Crystal & Symmetry & Functional & Mean atomic volume [Å3/atom] \\
\hline
monoclinic K2CdSnO4 & C2 & r2SCAN meta-GGA & 17.8 \\